Simulation summary

r²SCAN gives 2H-ScCuO₂ (P6₃/mmc) (at 2.5 GPa) a change in cell volume of -1.681 %.